Calculated properties

Si–O bond cleavage in Si(OH)3-OAs(OH)2 (a cluster model of As-doped oxide) by H2F3⁻ in aqueous solution, explicit solvation by 3 further H2O, 1 mol dm⁻³ etchant, by an associative mechanism | ωB97M-V/C-PCM//B3LYP-D4 (remark: this method missed its lab check) | G(reactant complex) − G(separated reactants) at 25 °C: 3.9 kJ mol⁻¹ | relative Gibbs energy of TS1 (Si-F bond forming and H transfer, 25 °C, separated reactants taken as zero): 47.1 kJ mol⁻¹ | G(first intermediate, adduct) − G(separated reactants) at 25 °C: 35.1 kJ mol⁻¹ | ΔG of TS2 vs. separated reactants (H transfer, 25 °C): 48.2 kJ mol⁻¹ | G_rel of intermediate 2 (adduct, 25 °C, reference: reactants at infinite separation): 21.5 kJ mol⁻¹ | Gibbs free energy of the product complex relative to the separated reactants at 25 °C: -3.1 kJ mol⁻¹
the aqueous cleavage of the Nb-N bond of NbO(OH)2-NHNbO(OH)2 (a cluster model of the oxidised surface of a nitride of Nb) by H2O2 (keeping its O-O bond), 3 further explicit waters, etchant at 1 mol/L, a path on which the metal first binds the new group | LC-ωPBE-D3(BJ)/SMD//B3LYP-D4 (remark: this method missed its lab check; includes the metal's uptake of water; the metal may hold too few waters; forms with a further bridge, which can be much lower, were left out) | G(reactant complex) − G(separated reactants) at 25 °C: -65.3 kJ mol⁻¹ | G(first intermediate) − G(separated reactants) at 25 °C (intermediate with the bond intact and a new non-water group on the metal): -77.2 kJ mol⁻¹ | ΔG of TS2 vs. separated reactants (H transfer, 25 °C): -72.0 kJ mol⁻¹ | G(INT2) − G(separated reactants) at 25 °C (bond intact, new non-aqua ligand on the metal): -77.1 kJ mol⁻¹ | Gibbs energy ΔG at 25 °C of transition state 3 (niobium–nitrogen bond cleavage accompanied by hydrogen transfer) referenced to infinitely separated reactants: -67.3 kJ mol⁻¹
the aqueous cleavage of the Si-Si bond of Si(SiH3)(OH)2-SiH3 (a cluster model of silicon) by water, 4 further explicit waters, in pure water, direct path with no adduct | LC-ωPBE-D3(BJ)/SMD//B3LYP-D4 (remark: this method missed its lab check) | G(reactant complex) − G(separated reactants) at 25 °C: 14.8 kJ mol⁻¹ | ΔG‡ relative to separated reactants at 25 °C (TS1: Si–O forming, Si–Si breaking, H transfer): 102.1 kJ mol⁻¹ | Gibbs free energy of the intermediate (bond cleaved, new group on the central atom) relative to the separated reactants at 25 °C: 86.8 kJ mol⁻¹ | Gibbs free energy of the product complex relative to the separated reactants at 25 °C: -80.9 kJ mol⁻¹
Ti–O bond cleavage in the titanium silicate cluster model TiF3–OSi(OH)3 by HF with H3O⁺ in aqueous solution, with 3 extra waters treated explicitly, 1 mol L⁻¹ preassembled etchant, metal first coordinates the incoming group | PBE0-D3(BJ)/SMD//B3LYP-D4 (remark: this method missed its lab check; includes the metal's uptake of water; the metal may hold too few waters; forms with a further bridge, which can be much lower, were left out) | G(reactant complex) − G(separated reactants) at 25 °C: -1.9 kJ mol⁻¹ | relative Gibbs energy of TS1 (Ti-F bond forming and H transfer, 25 °C, separated reactants taken as zero): 16.4 kJ mol⁻¹ | G(first intermediate) − G(separated reactants) at 25 °C (intermediate with the bond intact and a new non-water group on the metal): -19.0 kJ mol⁻¹ | ΔG of TS2 vs. separated reactants (H transfer, 25 °C): -12.9 kJ mol⁻¹ | G(INT2) − G(separated reactants) at 25 °C (bond intact, new non-aqua ligand on the metal): -19.0 kJ mol⁻¹ | ΔG(TS3, Ti–O cleavage) vs. separated reactants at 25 °C: 8.9 kJ mol⁻¹
the aqueous oxidation of the Ge-Si bond of GeH(SiH3)2-SiH3 (a cluster model of SiGe) by H2O2 with NH3, 3 further explicit waters, etchant at 1 mol/L, its parts already together, multistep oxidation | ωB97M-V/SMD//B3LYP-D4 (remark: this method missed its lab check) | G(reactant complex) − G(separated reactants) at 25 °C: 32.4 kJ mol⁻¹ | ΔG‡(TS1) vs. separated reactants (Si–O formation, 25 °C): 60.5 kJ mol⁻¹ | relative Gibbs energy of the intermediate (bond unbroken, 25 °C, separated reactants = 0): 52.2 kJ mol⁻¹ | Gibbs energy of the second transition state relative to the separated reactants (Ge-O forms, Ge-Si breaks, O-O breaks and 2 H transfers, 25 °C): 77.7 kJ/mol | Gibbs free energy of the product complex relative to the separated reactants at 25 °C: -380.7 kJ mol⁻¹
cleavage by aqueous HF of the Ta–N bond in a TaO(OH)2-NHTaO(OH)2 cluster modeling the oxidized surface of tantalum nitride, 3 extra explicit H2O, [etchant] = 1 M, incoming ligand coordinates to the metal first | ωB97M-V/SMD//B3LYP-D4 (remark: this method missed its lab check; includes the metal's uptake of water; the metal may hold too few waters; forms with a further bridge, which can be much lower, were left out) | G(reactant complex) − G(separated reactants) at 25 °C: -104.9 kJ mol⁻¹ | relative Gibbs energy of TS1 (Ta-F bond forming and H transfer, 25 °C, separated reactants taken as zero): -93.2 kJ mol⁻¹ | ΔG(INT) relative to isolated reactants (bond unbroken, new metal-bound group other than H₂O, T = 25 °C): -159.5 kJ mol⁻¹ | free energy of the second transition state (Ta–N bond breaking and hydrogen transfer) with respect to the isolated reactants at 25 °C: -107.8 kJ mol⁻¹
the aqueous cleavage of the Si-O bond of SiH(CH3)2-OSiH3 (a cluster model of a silylated oxide or low-k film) by water (helped by H3PO4), 3 further explicit waters, etchant at 1 mol/L, associative path | PBE0-D3(BJ)/SMD//B3LYP-D4 (remark: this method missed its lab check) | G(reactant complex) − G(separated reactants) at 25 °C: 19.3 kJ mol⁻¹ | free energy of activation from the separated reactants to the first transition state at 25 °C (Si–O bond formation with 2 hydrogen transfers): 93.8 kJ mol⁻¹ | ΔG(INT) vs. separated reactants (adduct, 25 °C): 92.5 kJ mol⁻¹ | Gibbs free energy of the product complex relative to the separated reactants at 25 °C: 28.7 kJ mol⁻¹
aqueous cleavage of the Si-O bond of the silicon oxynitride cluster model Si(NH2)3-OSiH3 by HF with H3PO4, microsolvated by 3 additional H2O, c(preassociated etchant) = 1 mol/L, associative path | ωB97M-V/SMD//B3LYP-D4 (remark: this method missed its lab check) | G(reactant complex) − G(separated reactants) at 25 °C: -5.1 kJ mol⁻¹ | relative Gibbs energy of TS1 (Si-F bond forming and H transfer, 25 °C, separated reactants taken as zero): 2.5 kJ mol⁻¹ | G(first intermediate, adduct) − G(separated reactants) at 25 °C: -57.2 kJ mol⁻¹ | ΔG of TS2 vs. separated reactants (H transfer, 25 °C): -56.9 kJ mol⁻¹ | G_rel of intermediate 2 (adduct, 25 °C, reference: reactants at infinite separation): -81.9 kJ mol⁻¹ | Gibbs free energy change for forming the third intermediate (adduct) from the isolated reactants at 25 °C: -52.8 kJ mol⁻¹